First-principles data

With DFT-r2SCAN, we obtain for N solute atom at an Si lattice site, coherent TB on (111), in elemental silicon (Si) (space group Fd3̄m) (defect charge 0, associated charge carrier included, high-doping limit) (remark: not checked against measurements) a segregation energy at the site closest to the fault plane (negative = bound) of 0.015 eV and a segregation energy at the lowest-energy site near the fault (negative = bound) of -0.069 eV.
With transition-state theory on r2SCAN+rVV10, we obtain for the reaction N-Ta(NH2)2(NMe2)2* + NH3 → N-Ta(NH2)3(NMe2)* + HNMe2 (co-reactant's ligand exchange; following N-H* + Ta(NMe2)5 → N-Ta(NMe2)4* + HNMe2 and then N-Ta(NMe2)4* + NH3 → N-Ta(NH2)(NMe2)3* + HNMe2 and then N-Ta(NH2)(NMe2)3* + NH3 → N-Ta(NH2)2(NMe2)2* + HNMe2; the grafted Ta is bonded to one NH of the surface) on β-phase Si₃N₄(0001) at coverages of 6.0 NH₂ nm⁻² and 6.0 NH nm⁻² (slab area 1.50 nm² per cell) (remark: this method missed its lab check on barriers) a log10 reaction rate (s⁻¹ per free site, from the gas, 1 Torr, 100 °C) of -2.8, a log10 reaction rate (s⁻¹ per free site, from the gas, 1 Torr, 200 °C) of -1.8, a log10 reaction rate (s⁻¹ per free site, from the gas, 1 Torr, 300 °C) of -1.2, a log10 reaction rate (s⁻¹ per free site, from the gas, 1 Torr, 400 °C) of -0.7, a common logarithm of the rate coefficient in s⁻¹ for reaction from the adsorbed state at T = 100 °C of 1.7 and a common logarithm of the rate coefficient in s⁻¹ for reaction from the adsorbed state at T = 200 °C of 3.8.
Calculations on the reaction C3H7* → H* + C3H6(g) (β-hydride elimination; the group's β H atom goes to a surface Ge atom that is two bonds from its site) at the two atoms of one dimer (Ge-C3H7 and Ge-H) on otherwise clean Ge(001)-2×1 (2.56 nm² cell) with r2SCAN+rVV10 yield a r(H-Ge), bond formed, in the product geometry of 1.55 Å.
With LAK on r2SCAN geometries, we obtain for a Zn atom (bonded to 4 O; 3.32 Å from the defect) at an O vacancy (charge +2; the missing O was bonded to 3 In; nearest metals In at 2.0 Å, In at 2.3 Å, Zn at 3.3 Å, In at 3.3 Å and In at 3.6 Å) in amorphous In-Zn-O with In:Zn = 2:1 (remark: such values missed their lab check; a learned potential made the glass; the structure isn't a minimum in HSE06; includes a lasting rearrangement of the glass) a ⁶⁷Zn quadrupole coupling constant (C_Q) of -17.0 MHz.